Simulation summary

r2SCAN+rVV10 with HSE06 band edges gives TaB2(10-12) (P6/mmm) on In2Si2O7(010) (C2/m) (remark: this method failed a lab check: a barrier's change between two metals on one substrate) a barrier height Φ_Bn of 0.818 eV and a barrier height Φ_Bp of 3.96 eV.